First-principles data

Compound	Symmetry	Method	Remark	Mixing energy relative to AcCdPO and AcCdAsO in the P4/nmm structure [meV/atom]
Ac₂Cd₂AsPO₂	Imma	HSE06	doubtful: it includes the strain energy of another functional's geometry	1.276